At the r2SCAN meta-GGA level, a near-interface Si_C defect in SiO₂/4H-SiC(1-100) (in 4H-SiC, 0.7 Å from interface 1, site coordinated by 4 Si) (remark: one site in one model; includes a wider rearrangement of the stack; a charge may be bound only by the small cell; the same calculation in HSE06 missed its lab check) shows a +1/0 CTL referenced to the 4H-SiC VBM of 0.35 eV.
According to r2SCAN meta-GGA, Cu substituting for Co at the coincidence interface of Si-terminated CoSi2(111) with N-terminated wurtzite AlN(000-1) (solute substitution for Co at a distance of 2.0 Å from the interface plane, one solute per 1.10 nm², 9:13 surface-cell coincidence, 13.9° rotation, strain on AlN 0.7% and 0.7%) (remark: not checked against measurements; an idealized interface, with no sites tried inside the AlN) has a solute segregation energy, referenced to a substitutional site in bulk CoSi₂ (negative values favour segregation) of 0.08 eV.
According to r2SCAN on PBEsol geometries, Pd randomly substituted for Cu in Al₂Cu in #140 (c = 11.9/100 per lattice site, or 36% relative to Cu sites only) has an approximate percentage of the projected density of states at EF on Cu atoms of 32 %, an approximate percentage of the projected density of states at EF on Al atoms of 42 % and an approximate percentage of the projected density of states at EF on Pd atoms of 26 %.
At the ωB97X-D3(BJ) level, the vapor-phase protolysis SiH₃N(CH₃)₂ + CH₃CH₂OH -> SiH₂(N(CH₃)₂)(OCH₂CH₃) + H₂ shows a length of the reacting Si–H bond in the first reactant of 1.49 Å, a first-reactant Mayer bond order for the Si–H bond that undergoes reaction of 0.95, a q(Si) (Hirshfeld, reactant 1) of 0.34 e, a r(H-O) for the reacting bond of reactant 2 of 0.96 Å and a second-reactant Mayer bond order for the H–O bond that undergoes reaction of 0.98.
At the harmonic transition-state theory on optB88-vdW//rev-vdW-DF2 level, the reaction Ru(EtCp)(dmpd)* + O* → Ru(cyclo[C(CH2CH2)CHCHCHCH])(dmpd)* + OH* on Ru(10-11) (dmpd: 2,4-dimethylpentadienyl) (remark: the same calculation in rev-vdW-DF2 missed its lab check on barriers; an adsorbate's ring lies on the surface, and has nearly left its metal) shows a log10 of the reverse rate constant in s⁻¹ at 300 °C, per site at unit coverages of -23.6.
At the PBEsol on r2SCAN geometries level, the recoil ejection of HfF from the surface of (-111) surface of monoclinic HfO₂, originally clean, then dosed with 3.1 HF per nm² (1.31 nm² cell, 0 K, initial velocity along the outward normal given to the whole HfF unit, which is anchored by 5 Hf-O bonds and whose Hf sits 2.23 Å below the top atom) (remark: not checked against measurements) shows an unrelaxed removal energy of neutral HfF (all atoms fixed) of 19.76 eV.
According to PBEsol ΔSCF on r2SCAN+rVV10 geometries, a C atom (in C5H4; bonded to H and 2 C, and to Mo of the surface; one of 2 alike) of the adsorbed product of the step C5H5* → C5H4* + H* (earlier: Cp is adsorbed alone) on pristine molybdenum (110) substrate (surface concentration Γ = 0.89 nm⁻²) (remark: not checked against measurements; the product may have lower forms) has a core-level C 1s binding-energy shift (relative to C bonded to H and 2 C in gaseous CpH, C-C 1.35 to 1.46 Å, after adding the adsorbate-free surface's work function) of -0.95 eV.
According to ωB97M-V//ωB97X-D3(BJ), the gas-phase ion-pair formation e⁻ + MgCpCl → MgCp⁺ + Cl⁻ + e⁻ (remark: not checked against measurements) has a thermochemical onset at 0 K of 7.84 eV.
According to r2SCAN ΔSCF on r2SCAN+rVV10 geometries, an N atom (in C4H13N2OTi; bonded to 2 C and Ti; one of 2 alike) of the adsorbed product of the step O-Ti(NMe2)3* + H2O → O-Ti(NMe2)2(OH)* + HNMe2 (earlier: Ti(NMe2)4 binds at O-H and loses NMe2 as HNMe2) on hydroxylated hexagonal La₂O₃(0001) (10.0 OH/nm²) (surface concentration Γ = 0.83 nm⁻²) (remark: its lab check passed, but had no case like this; one of several forms of this termination; the surface is metastable, as it has a lower form; the product may have lower forms; a little less sure, as it converged slowly) has a binding energy Eb of the nitrogen 1s level with respect to the vacuum level of the surface without adsorbates (calibrated to one measured line) of 401.27 eV.
At the binary-encounter-Bethe (BEB) theory on G0W0 levels//ωB97X-D3(BJ) level, gaseous BCl2(iPr-amd) (name: dichloro(N,N'-diisopropylacetamidinato)borane) (remark: not checked against measurements) shows an electron-impact total ionization cross section (TICS) at 70 eV of 35.5 Å², an electron-impact total ionization cross section (TICS) at 100 eV of 34.4 Å², an electron-impact total ionization cross section (TICS) at 200 eV of 27.0 Å², an electron-impact total ionization cross section (TICS) at 500 eV of 15.7 Å² and an electron-impact total ionization cross section (TICS) at 1000 eV of 9.48 Å².
According to r2SCAN meta-GGA, a Zn atom (bonded to 4 O; 3.96 Å from the defect) at an O vacancy holding one H (charge -1; as H on metal; the missing O was bonded to 1 Ga and 3 Zn; nearest metals Ga at 1.7 Å, Zn at 1.9 Å, Zn at 2.1 Å, Zn at 2.3 Å and Ga at 3.5 Å) in amorphous ternary oxide containing gallium and zinc in a mole ratio of 1 to 2 (remark: not checked against measurements; a learned potential made the glass; metals trap two of the electrons, and in HSE06 such forms are almost never as stable as charge +1; without the cell's charged background, about 0.2 eV higher per unit of positive charge; with the core hole its sign may differ) has an initial-state Zn 1s core-level binding energy shift relative to the Zn average in the defect-free film of -0.22 eV and a Zn 1s binding energy shift in the initial-state approximation, relative to the same atom without the defect of -0.07 eV.
At the HSE06 (partly with r2SCAN force constants) + T-matrix and Boltzmann transport level, platinum replacing indium in GaInZnO₄ in #160 (ordered host, 1×10²⁰ defects per cm³ in charge state +1, at 300 K, within the RTA, excluding free-carrier scattering) (remark: the same calculation in r2SCAN missed its lab check on dopants that give free carriers; the defect's scattering is probably a little low; the real, disordered material conducts heat much less well) shows a Λph at 50% cumulative κph of 170 nm.
According to r2SCAN+rVV10, the etch step (*Si)(*SiH)2SiBr + Br2(g) → (*Si)(*SiH)SiBr2 + *SiHBr (Br2 breaking the Si-Si chain bond) on Si(110), with one H on each top Si atom (1.25 nm² cell) (remark: not checked against measurements; a ligand bridges two atoms, which the equation doesn't show; other bonds change too) has a ΔE_rxn from isolated reactants to product of 0.35 eV.
According to binary-encounter-Bethe (BEB) theory on G0W0 levels//ωB97X-D3(BJ), gaseous POBr2 (name: dibromooxophosphorus) (remark: not checked against measurements) has an electron kinetic energy at the ionisation cross-section peak (E_peak) of 69 eV.
At the CCSD(T) with a fixed core hole on r2SCAN+rVV10 geometries level, a C atom (bonded to 3 H and N) of gaseous N-methylmethanimine (MeNCH2) (isolated, in vacuum) shows a carbon 1s core-electron binding energy shift (ΔCEBE) from C bonded to 4 H in gaseous CH₄ of 0.77 eV.
According to harmonic transition-state theory on rev-vdW-DF2, CH₃C(O)CHC(CH₂)O ligand transfer from adsorbed Ir(CH₃C(O)CHC(CH₂)O)(acac) to the Ir(100) surface leaving adsorbed Ir(acac) (acac: acetylacetonate) (remark: this method missed its lab check on barriers; the barrier may be far too high, as the path may not begin at the reactant's lowest pose) has a log10 of the forward rate constant in s⁻¹ at 200 °C of 1.5, a log10 of the forward rate constant in s⁻¹ at 300 °C of 3.9, a log10 of the forward rate constant in s⁻¹ at 400 °C of 5.5 and a log10 of the reverse rate constant in s⁻¹ at 300 °C, per site at unit coverages of 2.5.
At the rev-vdW-DF2 level, SiFI₂* dissociation to SiI₂* and F* on Mo/Si-terminated t-MoSi₂(110) (remark: this method missed its lab check) shows an activation barrier relative to the adsorbed reactant of 1.46 eV.
At the DD-r2SCAN level, a vacancy of N in h-BN in P63/mmc (net spin 1 μB at charge 0 and 0 μB at charge -1) (remark: such barriers missed their lab check, and real ones can be far lower) shows a height of the crossing point above the initial-state minimum in the configuration coordinate diagram, electron capture at q = 0 of 0.66 eV and a Marcus barrier height for electron trapping at the defect with charge 0 of 0.22 eV.
At the HSE06 hybrid DFT level, iridium replacing aluminum in wurtzite AlN (charge -1, spin 3/2, about C3v symmetry, nucleus: Al with 4 N at 1.84 to 1.91 Å, 3.01 Å from the atom with the most spin, mean of 3 alike) (remark: the isotropic part lacks core polarization) shows a principal ²⁷Al hyperfine coupling of smallest magnitude of 2.94 MHz, an intermediate-magnitude principal value of the ²⁷Al hyperfine tensor of 3.53 MHz and a ²⁷Al principal hyperfine constant Aii (largest in magnitude) of 4.91 MHz.
According to TASK on r2SCAN+rVV10 geometries, a shorted capacitor of polar (Pca21) ZrO2 (001) between Ti-ended TiN(111) electrodes (8 cation planes thick, rock-salt TiN strained to fit the film, abrupt single-domain model, polarization counted from cubic fluorite, with 1/2 H added for each outermost cation at its top interface, at the bottom electrode) (remark: the same calculation in r2SCAN+rVV10 missed its lab check; a band edge is near the Fermi level in r2SCAN+rVV10, so carriers may spill into the film; electrons in the film probably pin an interface's barrier; includes any change in the interface's bonding) has an n-type SBH difference between polarization states (away from minus toward the electrode) of 0.91 eV.
At the r2SCAN+rVV10 level, 1L-WSe₂ on polar 1L-Ga₂Se₃ (α-In₂Se₃ type) (2×2 overlayer on a (√3×√3)R30° polar substrate strained to fit, octahedral side up, substrate P↓ (away from WSe₂)) (remark: not checked against measurements) shows an electric potential of the vacuum above relative to the vacuum below of -1.178 V.
According to rev-vdW-DF2 with HSE06 band edges, magnesium replacing antimony in orthorhombic Sb₂Se₃ in #62 (at the 4c position, 6 × Se at ⟨d⟩ = 2.95 Å, Δμ = 0 for every species exchanged, relative to its elemental phase) (remark: not checked against measurements) has a formation energy (EF = Eg/2) of -1.52 eV and a defect charge state q (EF at midgap) of -1 e.
According to PBEsol ΔSCF on HSE06 geometries, a Si atom (bonded to 1 O at 1.64 Å and 3 Si at 2.34 to 2.38 Å; 3.2 Å from the defect's centre; 1.0 Å into the Si from the interface) at interstitial H (charge +1; 1.7 Å into the Si from the interface) in a stack of SiO2 on Si(110) (remark: atoms' shifts narrowly missed their lab check; one small model of the interface; the frozen core made Si's shifts 12% too large in test molecules) has a Si 2p core-level shift relative to the mean binding energy inside defect-free Si of 1.27 eV, a Si 2p core-level shift in the initial-state approximation, relative to the average for atoms inside the silicon in the absence of the defect of 0.94 eV and a screening contribution to the Si 2p binding-energy shift with respect to the average inside the silicon without the defect of 0.33 eV.
According to DD-PBE0 on HSE06 geometries, Al on Si's site in ZrSiO4 in I41/amd (charge +1, spin 1, about C2 symmetry, nucleus: O with 1 Si at 1.63 Å and 2 Zr at 2.14 to 2.28 Å, 2.81 Å from the atom with the most spin, mean of 2 alike) (remark: a lower, rearranged state exists) has a ¹⁷O isotropic hyperfine coupling constant of -1.28 MHz, an anisotropic ¹⁷O hyperfine coupling constant b (A∥ = a + 2b) of -2.02 MHz, an electric quadrupole interaction constant eQV_zz/h of O-17 of -2.50 MHz and a net unpaired spin inside the atomic Voronoi polyhedron of 0.020 electrons.